First-principles data

Crystal & Case & Method & Remark & Enthalpy at 298 K relative to the separated reactants [kJ/mol] \\
\hline
reactant complex of the gas-phase oxidative addition Rh(C2H4)Cp + CH4 → RhH(C2H4)(CH3)Cp & multiplicity: singlet & PW6B95-D3(BJ)//ωB97X-D3(BJ) & not checked against measurements & -26.7 \\